Calculated properties

crystal & system & functional & remark & work function change upon coating [eV] \\
\hline
(100) face of bare copper & ordered monolayer of the carboxylic acid C11H5F17O2 (R-COOH → RCOO* + ½ H2, R = 1H,1H,2H,2H-perfluorodecyl), 1-molecule cell, 2.63 molecules/nm² & optB88-vdW on rev-vdW-DF2 geometries & this kind of calculation missed its lab check; such changes were mostly too negative; noisy by about 0.05 eV & 0.50 \\